Simulation summary

formula; theory; remark; result
Rh(CH3)F5* fragmentation step giving RhF5* + CH3* on a RhAl(110) slab with an Al/Rh mixed termination; harmonic transition-state theory on optB88-vdW//rev-vdW-DF2; "the same calculation in rev-vdW-DF2 missed its lab check on barriers; the barrier may be far too high, as the path may not begin at the reactant's lowest pose; only an estimate, as no saddle converged"; "log₁₀ of the forward rate constant kf (s⁻¹) at 200 °C 7.1; log₁₀ of the forward rate constant kf (s⁻¹) at 300 °C 8.0; log₁₀ of the forward rate constant kf (s⁻¹) at 400 °C 8.6; log₁₀(k_−1/s⁻¹), reverse step, per site with θ = 1 for each reacting adsorbate, T = 300 °C -4.1"
reaction SiBr2Cl* → SiBrCl* + Br* on Si-terminated ZrSi2(021) (axes c < a < b); harmonic transition-state theory on RPBE//rev-vdW-DF2; -; "log₁₀ of the forward rate constant kf (s⁻¹) at 200 °C 9.6; log₁₀ of the forward rate constant kf (s⁻¹) at 300 °C 10.1; log₁₀ of the forward rate constant kf (s⁻¹) at 400 °C 10.4; log₁₀(k_−1/s⁻¹), reverse step, per site with θ = 1 for each reacting adsorbate, T = 300 °C 3.1"
Langmuir–Hinshelwood step cyclo[C(CHC)CHCCHCHCH](a) + O(a) → cyclo[C(CHC)CCCHCHCH](a) + OH(a) over Ru(10-11); harmonic transition-state theory on RPBE//rev-vdW-DF2; the barrier may be too low, as DFT didn't follow the whole path; "log10(kf/s⁻¹) at 200 °C, per site at unit coverages -4.0; log10(kf/s⁻¹) at 300 °C, per site at unit coverages -1.0; log10(kf/s⁻¹) at 400 °C, per site at unit coverages 1.1; log₁₀(k_−1/s⁻¹), reverse step, per site with θ = 1 for each reacting adsorbate, T = 300 °C 2.4"
reaction MoH2(cyclo[CCHCHCHCH])(Cp)* → MoH2(Cp)* + cyclo[CCHCHCHCH]* on Si-terminated Mo3Si(110); harmonic transition-state theory on optB88-vdW//rev-vdW-DF2; the same calculation in rev-vdW-DF2 missed its lab check on barriers; "log₁₀ of the forward rate constant kf (s⁻¹) at 200 °C 5.7; log₁₀ of the forward rate constant kf (s⁻¹) at 300 °C 7.1; log₁₀ of the forward rate constant kf (s⁻¹) at 400 °C 8.1; log₁₀(k_−1/s⁻¹), reverse step, per site with θ = 1 for each reacting adsorbate, T = 300 °C 6.4"